Computed values

When LiCaSeCl [#160] is calculated with DFT-LDA (remark: doubtful: it includes the strain energy of another functional's geometry), the formation energy is -1.75 eV per atom.